We ran r2SCAN on orthorhombic Sc4Pt7Si2 (scandium platinum silicide) (No. 55) and found that its Fermi-level DOS projected onto Sc 3d orbitals (per eV per Sc atom) is 0.48, its Fermi-level DOS projected onto Pt 5d orbitals (per eV per Pt atom) is 0.18 and its Fermi-level DOS projected onto Si 3p orbitals (per eV per Si atom) is 0.33.

When Gd2Zn17 (R-3m) is calculated with r2SCAN, the colour parameter L* is 82, the CIELAB a* is 0.00, the b* (CIELAB color) is -3 and the C* is 3.

When orthorhombic intermetallic WRu2Ir (No. 63) is calculated with r2SCAN, the occupation n_5d per W atom is 4.8, the normalized first moment of the occupied W 5d projected density of states about EF is -3.14 eV, the occupation n_4d per Ru atom is 7.2, the normalized first moment of the occupied Ru 4d projected density of states about EF is -2.98 eV, the occupation n_5d per Ir atom is 7.8 and the normalized first moment of the occupied Ir 5d projected density of states about EF is -3.60 eV.

We ran r2SCAN+rVV10 on K2Tl2P2S6 (C2/m) and found that its hull distance is 47 meV per atom, its cohesive energy Ec is 3.44 eV per atom, its density is 3.79 g/cm^3 and its formation energy E_f calculated with spin–orbit coupling (SOC) is -0.740 eV per atom.